compound & space group & case & theory & remark & result \\
\hline
SnTi2 & No. 194 & Al_Sn, on 1 of 12 sublattice sites & PET-OMAD-S (machine-learned potential) & - & substitutional energy 0.30 eV \\
GaInCuAgSe4 & No. 82 & - & LDA & doubtful: the k-points may have missed a band edge, or a crossing of bands & calculated gap between the highest occupied and lowest unoccupied levels 0.140 eV \\
Ni4TiZrTe6 & No. 6 & - & SevenNet-l3i5 (machine-learned potential) & doubtful: it includes the strain energy of another functional's geometry & E_f -0.53 eV per atom \\
stannite copper cadmium tin selenide & - & Mn_Sn, on 1 of 4 sublattice sites & PBEsol+DMFT & - & largest paramagnetic-state d-shell local moment at long times 4.608 μ_B; largest instantaneous d-electron local moment 4.657 μ_B \\
AlIn3As4 & No. 38 & Mg_In (site 1 of 2), on 1 of 12 sublattice sites & r²SCAN & - & substitutional energy 0.14 eV \\
AgZrMg(110) surface & No. 129 & film thickness 11.6 Å & r²SCAN+SOC & doubtful: it includes the strain energy of another functional's geometry & specific surface energy 1.39 J/m^2 \\
Ni16La7 & No. 42 & Pd_Ni (6-fold site), on 1 of 32 sublattice sites & r²SCAN & - & lattice parameter a 10.28 Å; unit cell dimension b 10.32 Å; length of lattice vector c 14.43 Å; average bond length at the dopant site (6 nearest neighbors) 2.597 Å; change in cell volume per atom 0.827 % \\
Pt3RuLa2P4 & No. 115 & Sc_La, on 1 of 8 sublattice sites & r²SCAN+SOC & - & substitutional energy 1.52 eV \\
SnPdS & No. 198 & neutral V_Sn, vs. pure elements, 24 atoms/cell & MACE-MPA-0+D3(BJ) (machine-learned potential) & - & E_form 2.68 eV \\
Au7Ag5 & C2/m & (010) surface, 4.3 Å film & r²SCAN & - & workfunction 4.98 eV \\
YSi3 & I4/mmm & As substituting for Si (site 2 of 2), 1 in 24 & r²SCAN & - & substitutional energy -0.06 eV \\
InIr2Mg & No. 225 & - & r²SCAN & - & lattice parameter a 6.315 Å \\
Pd2Au2Bi & P4/mbm & (100) surface, 14.5 Å film & r²SCAN+SOC & - & DOS near E_F (about ±0.2 eV) 0.432 states/eV per atom \\
TiPt2Cu & P4/mmm & - & r²SCAN & - & volume 14.5 Å3/atom \\
Bi4S3Te3 & No. 8 & neutral Te_Bi (site 3 of 4), simulation box of 30 atoms & HSE06 & doubtful & total spin magnetic moment of the cell 0.500 μ_B; largest atomic spin magnetic moment 0.140 μ_B \\
Au2RbPSe4 & No. 23 & As_P, on 1 of 4 sublattice sites & HSE12s+SOC & - & calculated largest gap near E_F 1.456 eV; calculated gap between the highest occupied and lowest unoccupied levels 1.456 eV \\